With DFT-PBEsol, we obtain for YZn2Si2 [C2/m] a V/N of 17 Å³/atom.

Calculations on SnLaAl [No. 139] with DFT-r2SCAN yield a V/N of 27 Å³/atom.

Calculations on SnZn₂AuSr [No. 44] with DFT-r2SCAN yield a V/N of 22 Å³/atom.

Calculations on ZnCu₂Br₄ [No. 111] (at 3 gigapascals) with DFT-PBEsol yield a V/N of 22 Å³/atom.

Calculations on CuSiNS [No. 186] with BEEF-vdW yield a V/N of 21 Å³/atom.

With DFT-HSE06, we obtain for ZnK₂MgH₂F₄ [No. 139] a V/N of 13 Å³/atom.

With r2SCAN+D3(BJ)-ATM, we obtain for SnSc₂C [No. 166] a V/N of 18 Å³/atom.

With DFT-r2SCAN, we obtain for Sr2MgLi [P4mm] a V/N of 37 Å³/atom.

With DFT-PBEsol, we obtain for TaTiLaO₆ [No. 163] (+1% equibiaxial strain in (0001)) a V/N of 13 Å³/atom.

With DFT-PBEsol, we obtain for Pt₈Mo₂WCr [No. 139] a V/N of 15 Å³/atom.

Calculations on Ge₄SSeTe₂ [No. 160] with DFT-PBEsol yield a V/N of 23 Å³/atom.

Calculations on MoTi₂Nb [No. 225] with PET-MAD-S 1.6 (machine-learned potential) yield a V/N of 17 Å³/atom.